Calculated properties

| Formula | Space group | Method | Volume per atom [Å³/atom] |
|---|---|---|---|
| CsKRb₂Mg₄Sb₄ | I4mm | PET-OMAD-S (machine-learned potential) | 33.2 |
| La3Ni2 | Fmmm | MACE-MPA-0 (machine-learned potential) | 25.6 |